Computed values

Compound; Symmetry; Method; Calculated band gap [eV]
Ni3AgN; Pm-3m; r2SCAN meta-GGA; 0.00